First-principles data

1. oxygen interstitial (O_i) in a-InGaZnO4 quenched at a rate of 3 K/ps, charge -2, as an oxide ion, with O bonded to Ga at 1.81 Å, Ga at 1.86 Å, In at 2.09 Å: DFT-r2SCAN (remark: a learned potential made the glass) highest harmonic wavenumber of the defect's atoms, with the host held 712 cm-1, Bader charge of that O -1.32 e
2. F on O's site in amorphous In-Ga oxide (In:Ga = 1:1), charge +1, as a fluoride ion, with F bonded to In at 2.12 Å, In at 2.15 Å: DFT-r2SCAN (remark: a learned potential made the glass) highest harmonic wavenumber of the defect's atoms, with the host held 378 cm-1, Bader charge of that F -0.77 e
3. interstitial O in amorphous Ga-Zn oxide (Ga:Zn = 1:2), charge -2, as an oxide ion, with O bonded to Zn at 1.92 Å, Zn at 1.92 Å, Zn at 1.95 Å, Zn at 2.09 Å: DFT-r2SCAN (remark: a learned potential made the glass) highest harmonic wavenumber of the defect's atoms, with the host held 544 cm-1, Bader charge of that O -1.29 e
4. substitutional Cl at the O site in a-InGaZnO with In:Ga:Zn = 5:1:6, charge +1, as a chloride ion, with Cl bonded to In at 2.59 Å, In at 2.78 Å, In at 2.78 Å, In at 2.89 Å, In at 3.00 Å: DFT-r2SCAN (remark: a learned potential made the glass) highest harmonic wavenumber of the defect's atoms, with the host held 253 cm-1, Bader charge of that Cl -0.69 e